1. Ce-doped SrZrO₃ perovskite (1 Ce replacing Zr per 8 f.u.), monodomain P-1 crystal, stress-free lattice, a ≤ b ≤ c in the pseudocubic frame, fixed-strain values at 0 K: r²SCAN+rVV10 with PBEsol's Born charges and ε∞ (remark: this method missed its lab check) smallest eigenvalue of the static dielectric tensor 32.1, intermediate principal value of the static permittivity tensor 33.4, largest eigenvalue of the static dielectric tensor 40.4
2. rhombohedral BaTiO3 (R3m), interstitial P: r²SCAN with HSE06 band edges + a polaron self-interaction correction (remark: a lower state may be missing) zero-phonon transition energy for hole capture by the q = +2 defect 3.50 eV, dFC (hole capture, initial charge state +2) 0.81 eV, average phonon energy for hole capture in charge state +2 87 meV, lower bound on the Huang–Rhys factor S for hole capture in charge state +2 9.3, classical hole capture barrier (q = +2) 2.24 eV, FWHM at 300 K of the luminescence from hole capture by a centre of charge +2 0.65 eV
3. reaction SiH3CH3* → CH3* + SiH3* on Si-terminated CoSi2(111) precovered with 2.7 Me-amd per nm², 1.49 nm² cell, Me-amd: N,N'-dimethylacetamidinate: r²SCAN+rVV10//rev-vdW-DF2 (remark: the same calculation in rev-vdW-DF2 missed its lab check on clean surfaces' barriers; the layer has a lower arrangement that the search missed; counts from the reactant's rearranged layer; the top may be too high, as its layer is in a higher form than the reactant's; the barrier may be too low, as DFT didn't follow the whole path) saddle-point energy with respect to the gaseous reactant 1.65 eV
4. NiSi2 (Fm-3m), N trapped at a vacancy of Si, N next to 3 Si and 1 Ni: r²SCAN shortest N-Si interatomic distance 1.74 Å, shortest N-Ni interatomic distance 1.91 Å, N distance to the closest unrelaxed Ni site (occupied sites only) 1.45 Å, shortest N–V_Si distance 2.3 Å
5. rutile TiO2 (P42/mnm), Cr on Ti's site, charge -1, spin 3/2, about D2h symmetry, nucleus: Ti with 6 O at 1.93 to 2.02 Å, 3.54 Å from the atom with the most spin, mean of 4 alike: HSE Voronoi spin population of the atom 0.009 electrons, site-projected net spin of s character (PAW sphere) 0.001 electrons, d-projected spin magnetization within the atom's PAW sphere 0.009 electrons
6. HfO2 (Pca21), Mg on Hf's site next to Si on Hf's site, charge -1, spin 1/2, about C1 symmetry, nucleus: O with 1 Si at 1.89 Å and 2 Hf at 2.09 to 2.21 Å, 2.19 Å from the atom with the most spin: DD-PBE0 on HSE06 geometries (remark: this charge is never the stable one; the electron may be partly the host's own) isotropic ¹⁷O hyperfine constant A_iso -53.6 MHz, anisotropic ¹⁷O hyperfine coupling constant b (A∥ = a + 2b) -42.4 MHz, oxygen-17 quadrupole coupling constant (QCC) -3.18 MHz, Voronoi spin population of the atom 0.249 electrons
7. zinc-blende InP (F-43m), Be on In's site next to Si on In's site, charge 0, Cs symmetry, local vibrational mode: the 6th highest of 12 found about its light atoms: r²SCAN (remark: further local modes may be missing; the cell may be too small) fraction of the mode's kinetic energy localized on the defect's Be atom 0.51, kinetic energy fraction of the mode localized on the larger contributor of the 2 P neighbors at 2.24 Å from the defect Be 0.09, lower of the kinetic energy distribution (KED) fractions for the 2 phosphorus atoms 2.24 Å from the defect's beryllium 0.08, fraction of the mode's kinetic energy on a P atom 2.33 Å from the defect's Si atom 0.07, fraction of the mode's kinetic energy on a P atom 2.31 Å from the defect's Be atom 0.07, fraction of the mode's kinetic energy localized on the defect's Si atom 0.05
8. α-Al₂O₃, Cl_O–C_Al pair, energetically preferred configuration in each charge state: HSE (remark: not checked against measurements) ΔE^f (q = +2, EF = Ev, hydrostatic, ΔV/V0 = -1.5%) 353 meV, ΔE^f (q = +2, EF = Ev, hydrostatic, ΔV/V0 = +1.5%) -361 meV, ΔE_form (-2% biaxial strain, (001) plane, q = +2, EF at VBM) 388 meV, ΔE_form (+2% biaxial strain, (001) plane, q = +2, EF at VBM) -34 meV, change in defect formation energy at -1% strain under uniaxial stress along [100] for charge state +2, most favorable orientation, Fermi level at the VBM 6 meV, change in defect formation energy at +1% strain under uniaxial stress along [100] for charge state +2, most favorable orientation, Fermi level at the VBM -39 meV
9. amorphous SiO2 with 4.1 F per nm², ligand transfer F* + Ga(CH3)3 → CH3* + GaF(CH3)2, which hands CH3 to a top Si atom (originally bonded to 3 O and 1 F), 1.45 nm² cell: r²SCAN+rVV10 (remark: one patch of a glass that a learned potential made; the surface is metastable, as it has a lower form) length of the newly formed C-Si bond in the product 1.83 Å
10. InGaZnO₄ (amorphous, low density, 5.53 g/cm³), O atom (bonded to 1 In, 1 Ga and 2 Zn; 3.98 Å from the defect) at interstitial H (charge +1; as a hydroxyl; nearest metals Ga at 2.3 Å, Zn at 2.4 Å, Zn at 2.5 Å, Zn at 2.5 Å and Ga at 2.9 Å): r²SCAN (remark: not checked against measurements; a learned potential made the glass; without the cell's charged background, about 0.2 eV higher per unit of positive charge; with the core hole its sign may differ) O 1s binding energy shift in the initial-state approximation, relative to the O mean in the pristine film -0.04 eV, initial-state contribution to the O 1s binding energy shift, referenced to the same atom with no defect present -0.06 eV
11. aqueous oxidation of the Si-Si bond of Si(OH)3-SiH2PH2 (a cluster model of phosphorus-doped silicon) by peracetic acid, explicit solvation by 3 extra waters, 1 molar etchant, oxidation in more than one elementary step: ωB97M-V/SMD//B3LYP-D4 (remark: this method missed its lab check; the change with temperature is unreliable) Gibbs free energy barrier at 80 °C (largest rise from the reactants or any preceding minimum) 87.1 kJ mol⁻¹, decadic logarithm of the Eyring–Polanyi rate per bond in s⁻¹ at 80 °C with etchant at 1 mol dm⁻³ 0.0
12. Mo (Im-3m), interstitial B paired with Cu substituting for Mo, 108-site cell, d_pair = 3.51 Å, 2 host neighbors in common, CN(B–Mo) = 6: r²SCAN shortest B-Mo interatomic distance 1.98 Å
13. a bilayer of GaSe-type In2SeTe (Te-In-In-Se from the bottom) on GaSe-type In2SeTe (Se-In-In-Te from the bottom) sliding from AbbA BaaB to AbbA CbbC stacking, sites lettered from the bottom, anions in capitals: rev-vdW-DF2 (remark: not checked against measurements; sensitive to the choice of valence shells) interlayer binding energy (in AbbA BaaB stacking) 16.26 meV/Å², ΔEs per unit cell, starting from AbbA BaaB stacking 23.05 meV per unit cell, sliding barrier per area (out of AbbA BaaB stacking) 1.521 meV/Å², sliding energy barrier out of the AbbA CbbC stacking 20.15 meV per unit cell, peak interlayer shear stress (out of AbbA BaaB stacking) 297 MPa
14. amorphous Ga-Zn oxide (Ga:Zn = 2:1), Zn atom (with a share of the trapped electrons; neighbours O at 1.91, 1.93 and 2.45 Å; nearest metal Ga at 2.39 Å; 2.9 Å from the defect) at interstitial H (charge -1; as a hydroxyl; nearest metals Ga at 2.5 Å, Zn at 2.6 Å, Ga at 2.7 Å, Zn at 2.7 Å and Zn at 2.9 Å): HSE06 ΔSCF on r²SCAN geometries (remark: not checked against measurements; a learned potential made the glass; metals trap two of the electrons; includes a lasting rearrangement of the glass; without the cell's charged background, about 0.2 eV higher per unit of positive charge) Zn 2p chemical shift in binding energy, referenced to the average of all Zn sites in the defect-free film -0.34 eV
15. otherwise clean InN(10-10), reaction Ga(CH3)3(g) + NH2* → NH(Ga(CH3)2)* + CH4(g) (exchange with a surface group; the two bonds swap partners) at a surface In atom, a neighbouring N bears H, 1.61 nm² cell: r²SCAN+rVV10 (remark: the surface rearranged as it relaxed) Ga-N bond length of the newly formed bond in the product 1.89 Å
16. amorphous In-Ga-Zn-O (In:Ga:Zn = 1:2:1), O atom (bonded to 3 Ga; 2.92 Å from the defect) at an O vacancy (charge +2; the missing O was bonded to 1 In and 3 Ga; nearest metals In at 2.0 Å, Ga at 2.3 Å, Ga at 2.3 Å, Ga at 2.6 Å and Ga at 3.4 Å): r²SCAN (remark: not checked against measurements; a learned potential made the glass; includes a lasting rearrangement of the glass; without the cell's charged background, about 0.2 eV higher per unit of positive charge; with the core hole its sign may differ) O 1s binding energy shift in the initial-state approximation, relative to the O mean in the pristine film 0.50 eV, initial-state contribution to the O 1s binding energy shift, referenced to the same atom with no defect present 0.18 eV
17. H interstitial near the nitrided SiO₂/4H-SiC interface on the polar faces, 0.3 Å inside amorphous SiO₂ from interface 2 between nitrided SiO₂ and the (000-1) C face of 4H-SiC, coordinated by 1 N (q = +1) or 1 C (q = -1): HISS (remark: one site in one model; shallow levels aren't counted; includes a wider rearrangement of the stack; its rebonding leaves an atom further out short of a bond) thermodynamically stable charge state with EF at the 4H-SiC valence band maximum 1 e, stable charge state at the CBM of 4H-SiC -1 e
18. the reaction Al(EtCp)(CH3)* → Al(CH3)* + (EtCp)* on Al/Ru-terminated RuAl(110): optB88-vdW//rev-vdW-DF2 (remark: this method puts whole depositions too far uphill; an adsorbate's ring lies on the surface, and has nearly left its metal) reaction energy relative to isolated adsorbed species, without coadsorbate interactions -0.34 eV
19. gallium arsenide (GaAs), v_Ga–C_As pair, total magnetic moment 0 μB for q = 0 and 1 μB for q = -1, metastable configuration at q = -1: HSE06 + one-dimensional multiphonon theory (remark: the same atoms are lower as another defect; the pair isn't bound at some charges; one vibration describes it poorly; such values missed their lab check badly, and real capture can be far faster) direct non-radiative multiphonon capture cross-section for electrons at 300 K, defect initially in charge state 0 1.3e-15 cm², direct non-radiative multiphonon capture cross-section for electrons at 150 K, defect initially in charge state 0 6e-16 cm², direct non-radiative multiphonon capture cross-section for electrons at 450 K, defect initially in charge state 0 1.4e-15 cm², electron trapping coefficient at 300 K via direct multiphonon emission, trap charge state 0 prior to capture 6e-08 cm³/s, Ea of the electron capture cross section around 300 K, defect initially in charge state 0 0.01 eV
20. reaction chd* → cyclo[CH2CHCHCHCHCH]* + H* on Ru(0001) precovered with 1.3 dmpd per nm², 1.59 nm² cell, chd: 1,3-cyclohexadiene, dmpd: 2,4-dimethylpentadienyl: harmonic transition-state theory on optB88-vdW//rev-vdW-DF2 (remark: the same calculation in rev-vdW-DF2 missed its lab check on clean surfaces' barriers; may be too fast, as any rise to the separated fragments isn't counted) log₁₀ of the forward rate constant kf (s⁻¹) at 200 °C 11.7, log₁₀ of the forward rate constant kf (s⁻¹) at 300 °C 11.9, log₁₀ of the forward rate constant kf (s⁻¹) at 400 °C 12.0
21. wurtzite ZnO (P63mc), Sb on Zn's site, charge +2, 1 unpaired electron, no free-carrier scattering, 1e20 defects/cm³: PBEsol (partly with r²SCAN force constants) + T-matrix and Boltzmann transport (remark: the same calculation in r2SCAN missed its lab check on dopants that give free carriers; the defect's scattering is probably a little low; leaves out scattering by the defect's spin or reorientation; the longest shear waves are probably too slow) mode-averaged phonon-defect scattering rate at ν = 0.5 THz 0.78 ns⁻¹, mode-averaged phonon-defect scattering rate at ν = 1 THz 16 ns⁻¹
22. gas-phase dissociation Ni(CO)3(PMe3)⁻ (in loosely held pieces) → Ni(CO)3⁻ + PMe3: ωB97M-V//ωB97X-D3(BJ) (remark: not checked against measurements; the double hybrid and the other functionals disagree; the ion is at best metastable; a dipole-bound anion wouldn't show in this basis) D(0 K) 0.30 eV
23. Mg_Ni substitution at the CSL Σ9 (221)[1-10] symmetric tilt boundary in NiAl (CsCl structure), one impurity atom per 0.74 nm²: r²SCAN (remark: not checked against measurements) lowest segregation energy, referenced to a substitutional site in bulk NiAl (negative values favour segregation) -0.63 eV
24. Si0.5Ge0.5(100), with OH on each dimer's Si and H on its Ge, on alternate sides of the row, reaction O-H* + Si2Cl6 → O-Si(SiCl3)Cl2* + HCl (first ligand exchange; SiCl3 = trichlorosilyl), 1.22 nm² cell: RPBE//r²SCAN+rVV10 (remark: not checked against measurements; one random arrangement of the alloy) energy of adsorption before reaction, with negative values for bound states 0.60 eV, E(separated products) − E(separated reactants) 0.07 eV, reaction energy ΔE, separated reactants → separated products, at the most favorable site found 0.01 eV, pre-desorption reaction energy, from separated reactants to adsorbed products 0.45 eV, desorption energy of the gaseous product -0.38 eV